Formula & Case & Theory & Remark & Result \\
\hline
NH3 adsorbed on Ru(10-15) precovered with 1.8 PhEt per nm² & 1.69 nm² cell, PhEt: ethylbenzene & rev-vdW-DF2 & this method missed its lab check on clean surfaces & adsorption energy ΔE_ads (exothermic negative) -0.95 eV \\
Rh(211) precovered with 11.2 H/nm² and bearing adsorbed Rh(C2H4)2(acac) & 1.78 nm² cell, acac: acetylacetonate & optB88-vdW//rev-vdW-DF2 & the same calculation in rev-vdW-DF2 missed its lab check on clean surfaces & adsorption energy ΔE_ads (exothermic negative) -1.97 eV; change in adsorbate binding energy from the clean surface (positive = weakened, negative = strengthened) 0.79 eV \\
N2H4 adsorbate on a hydroxylated monoclinic HfO2(001) surface with a bridging OH coverage of 7.6 per nm² & non-dissociative adsorption, θ = 0.95 nm⁻² & ωB97M-V//r2SCAN+rVV10 & not checked against measurements & adsorbate binding energy Eb (more negative = stronger binding) -1.44 eV \\
MoCp(CO)2(NO) adsorbed on Mo(321) precovered with 6.6 CO per nm² & lateral cell area: 1.67 nm² & optB88-vdW//rev-vdW-DF2 & the same calculation in rev-vdW-DF2 missed its lab check on clean surfaces & adsorption energy ΔE_ads (exothermic negative) -4.73 eV \\